Compound	Symmetry	Case	Theory	Remark	Result
β-phase Si3N4(0001) with 6.0 NH2 and 6.0 NH per square nanometre and Mo(CO)6 adsorbed on it	-	non-dissociative adsorption, θ = 0.67 nm⁻²	RPA@PBEsol//r2SCAN+rVV10	not checked against measurements	adsorption energy (negative if bound) -0.33 eV
Nb on S's site in free-standing monolayer 2H-WS2	-	-	r2SCAN+rVV10	such values missed their lab check	(0/+1) thermodynamic transition level above the valence band edge 0.66 eV; (0/+1) thermodynamic transition level below the conduction band edge 1.31 eV; Fermi-level position of the +1/0 charge-state transition, with the vacuum level as zero -5.29 eV; (-1/0) thermodynamic transition level above the valence band edge 2.12 eV; (-1/0) thermodynamic transition level below the conduction band edge -0.15 eV; Fermi-level position of the 0/-1 charge-state transition, with the vacuum level as zero -3.83 eV
bare (0001)-oriented cobalt surface	-	surface Co atom (bonded to 9 Co, and to C and Pt of the adsorbate; 0.2 Å above the adsorbate-free surface's top heavy atom; one of 2 alike) beside reacted Pt(MeCp)Me3 (split into C7H10Pt (on Co) and 2 × CH3 (on Co)), areal coverage of 1.19 per square nanometer	r2SCAN ΔSCF on r2SCAN+rVV10 geometries	its lab check passed, but had no case like this; other products may be lower; about the mean of a spin-split line	Co 2p3/2 binding energy shift relative to the substrate peak -0.14 eV; initial-state contribution to the Co 2p3/2 core-level shift relative to the substrate peak -0.11 eV; final-state contribution to the Co 2p3/2 core-level shift relative to the substrate peak -0.03 eV
RP-type layered perovskite Sr2TiO4	-	stress-free, space group I4/mmm, the ideal Ruddlesden-Popper cell's axes a ≤ b, single domain at 0 K and fixed strain	LDA	the same calculation in r2SCAN+rVV10 missed its lab check	dielectric constant along b between fields of ±1 MV/cm 65.8; field-induced polarization along b at 1 MV/cm 5.74 μC/cm²; volumetric capacitive energy density at 1 MV cm⁻¹ along b 2.82 J/cm³
bare Si(100), with buckled dimers (p(2×2))	-	band of the umbrella of CH3 bonded to N (4 modes per cell) at the reacting site after the step Hf(NEtMe)4 → Hf(NEtMe)3* + NEtMe*, 1.2 nm² cell	r2SCAN+rVV10	the product may have lower forms	contrib. of named motion to band 75 %
zinc-blende GaAs	F-43m	As on Ga's site next to interstitial H, charge -1, atom: As with 3 Ga at 2.41 Å and 1 As at 2.96 Å, 3.0 Å from the defect	r2SCAN ΔSCF	such values missed their lab check; one k-point can split like atoms by about 0.3 eV	As 3d core-level binding energy shift from the defect-free crystal -0.89 eV; As 3d initial-state CLS vs. defect-free bulk -0.86 eV; screening contribution to the As 3d binding-energy shift with respect to the pristine crystal -0.03 eV
gas-phase dissociative ionization e⁻ + BCl(OiPr) → BCl + OiPr⁺ (rearranged) + 2 e⁻	-	-	ωB97M-V//ωB97X-D3(BJ)	not checked against measurements	Eth (thermochemical, 0 K) 9.66 eV
the Σ5 (430)/(100)[001] asymmetric tilt grain boundary in diamond-cubic C	-	-	PBEsol	not checked against measurements	work of separation (W_sep) 8.44 J m-2
Mg-decorated Σ9 (221)[1-10] symmetric tilt grain boundary in fcc Cu	-	1.3 solutes per nm² of boundary	RPBE	the same calculation in r2SCAN missed its lab check	segregation energy at the most stable site, relative to the most stable site in bulk Cu (negative = bound) -0.27 eV
amorphous mixed oxide of indium, gallium and zinc in the atomic proportions 4:2:3	-	In atom (bonded to 5 O; 3.27 Å from the defect) at an O vacancy holding one H (charge +1; as H on metal; the missing O was bonded to 1 In, 1 Ga and 1 Zn; nearest metals Ga at 2.0 Å, Zn at 2.0 Å, In at 2.2 Å, In at 3.2 Å and In at 3.3 Å)	r2SCAN	such values missed their lab check, which had only other elements; a learned potential made the glass; includes a lasting rearrangement of the glass	C_Q(¹¹⁵In) -208 MHz; EFG tensor asymmetry 0.87
adsorbed C2H4 on the aluminum-terminated (001) surface of θ-phase CuAl2 precovered by 10.9 nitrogen atoms per square nanometer	-	1.46 nm² surface supercell	RPBE//rev-vdW-DF2	the same calculation in rev-vdW-DF2 missed its lab check on clean surfaces; the surface itself rearranges; may include a further rebuilding of the surface	adsorption energy E_ads (negative = bound) 0.31 eV; shift in adsorption energy vs. the clean surface (positive if weaker) 1.00 eV
one H sitting in an O vacancy of amorphous In-Zn oxide having In:Zn = 5:1	-	mean across sites	HSE06 (relaxed in HSE06)	a learned potential made the glass; not checked against measurements; in r2SCAN it would probably ionise first at some sites	smallest single-jump barrier for metal-bonded H to form a hydroxyl group, charge state +1 1.15 eV
an isolated pair of neutral P and Cd atoms	-	lowest electronic state found, spin-unrestricted	scalar-relativistic LDA	unlike r2SCAN's	number of unpaired electrons (nα − nβ) at r = 2.2 Å 1
a-Al2O3 (7.2 OH/nm²)	-	MoO2Cl2 adsorbed on a full inhibitor layer of HCOOH (bound by HCOOH + OH* → CHO2* + H2O; 4.5 per nm²), 1.11 nm² surface unit cell	HSE06-D3(BJ)//r2SCAN+rVV10	not checked against measurements; one patch of a glass that a learned potential made; the slab has a lower form	energy of molecular adsorption, with negative values meaning bound -1.10 eV
clean (111) surface of rhodium with adsorbed chlorotrimethylsilane	-	non-dissociative adsorption, θ = 1.01 nm⁻²	rev-vdW-DF2	the same calculation in r2SCAN+rVV10 missed its lab check; at best metastable, as a reacted form is lower in r2SCAN+rVV10	adsorption energy (negative if bound) -0.70 eV
the gas-phase dissociative ionization e⁻ + Ni(CO)2(NMe3) → Ni(CO)2⁺ + NMe3 + 2 e⁻	-	-	B2GP-PLYP-D3(BJ)//ωB97X-D3(BJ)	not checked against measurements; the double hybrid and the other functionals disagree	Eth (thermochemical, 0 K) 10.38 eV
perovskite-type SrTiO3 in which niobium replaces 1 of the titanium atoms and nitrogen replaces 1 of the oxygen atoms in 8 formula units	-	stress-free P1 cell, most stable ordering found, pseudocubic frame with a ≤ b ≤ c	r2SCAN+rVV10	this method missed its lab check; the cell is polar, so this may be a frozen ferroelectric's response; omits the quantum motion that keeps real SrTiO3 non-polar	soft-mode wavenumber along a 37 cm-1; ω_soft (E ∥ b) 37 cm-1; soft-mode wavenumber along c 226 cm-1; soft-mode dielectric strength normalised to the sum over all polar phonons (E ∥ a) 0.19; soft-mode dielectric strength normalised to the sum over all polar phonons (E ∥ b) 0.21; Δε_soft/ε_ion along c 0.37
reduced-density amorphous InGaZnO4 (ρ = 4.75 g cm⁻³)	-	O atom (bonded to 1 In, 1 Ga and 2 Zn; 2.70 Å from the defect) at an O vacancy (charge 0; the missing O was bonded to 1 In, 1 Ga and 2 Zn; nearest metals Zn at 2.1 Å, Ga at 2.2 Å, In at 2.3 Å, Zn at 2.4 Å and Zn at 3.0 Å)	r2SCAN	not checked against measurements; a learned potential made the glass; with the core hole its sign may differ	initial-state O 1s binding energy relative to the average for oxygen in the defect-free film 0.15 eV; O 1s binding energy shift in the initial-state approximation, relative to the same atom without the defect 0.08 eV
w-AlN:Lu with Lu at 16.7% of cation sites	-	zero external stress, random alloy modelled by one Al40Lu8N48 SQS	r2SCAN	the same calculation in r2SCAN+rVV10 missed its lab check	kt2 (electromechanical coupling) 10.4 %
TS for the homogeneous vapor-phase exchange of ligands that converts TiI4 and SiH(CH3)3 into TiHI3 and SiI(CH3)3	-	reaction path with spin multiplicity 1	ωB97X-D3(BJ)	-	r(Ti–I) for the bond being broken 2.67 Å; MBO(Ti–I) for the breaking bond 0.85; r(Si–H) for the bond being broken 1.73 Å; MBO(Si–H) for the breaking bond 0.31; bond-forming Ti···H distance 1.69 Å; MBO of the forming Ti–H bond 0.58
wurtzite Al0.75Sc0.25N with Zn on 8.33% of the cation sites and Si on 8.33% of the cation sites	-	stress-free, one quasi-random Al28Sc12Si4Zn4N48 cell, uniform polarization reversal through the layered hexagonal structure	r2SCAN	not checked against measurements	barrier height for polarization switching 164.9 meV per formula unit; relative energy of the reversed state (initial state = 0, dopants not redistributed) 9.6 meV per formula unit; ½ΔP on switching, c-axis component 117.8 μC/cm²
amorphous mixed oxide of indium, gallium and zinc in the atomic proportions 2:1:3	-	O atom (of a hydroxyl; neighbours In at 2.17 Å (which has 6 O), In at 2.28 Å (6 O), In at 2.46 Å (4 O); H at 1.051 Å; 1.05 Å from the defect) at interstitial H (charge -1; as a hydroxyl; nearest metals Zn at 2.4 Å, Zn at 2.5 Å, In at 2.6 Å, In at 2.6 Å and In at 2.7 Å)	LAK on r2SCAN geometries	such values missed their lab check; a learned potential made the glass; metals trap two of the electrons, and in HSE06 such forms are almost never as stable as charge +1; includes a lasting rearrangement of the glass; the sign means little, as η is near 1	C_Q (e²qQ/h) of ¹⁷O 2.42 MHz; EFG tensor asymmetry 0.98
a-SiO2 (4.1 OH/nm²)	-	isopropoxodimethylaluminium adsorbed, 1.45 nm² surface unit cell	transition-state theory on r2SCAN+rVV10	not checked against measurements; one patch of a glass that a learned potential made; the reference surface relaxed to a lower form; the slab has a lower form	Arrhenius activation energy for molecular desorption (250 °C) 1.76 eV; log10(A_des / s⁻¹) for molecular desorption at 250 °C 20.6; log10(k_des/s⁻¹) for molecular desorption at 150 °C -0.5; log10(k_des/s⁻¹) for molecular desorption at 250 °C 3.6; log10(k_des/s⁻¹) for molecular desorption at 350 °C 6.3; log10(k_des/s⁻¹) for molecular desorption at 450 °C 8.2
near-interfacial V_O defect with one H atom added, a-HfO2 on a-InGaZnO4	-	5.7 Å from interface 1 on the amorphous HfO2 side	HISS	one site in one model; a lower structure may be missing; not checked against measurements	detachment energy of hydrogen as a free atom, with the charge state staying at +2 -0.06 eV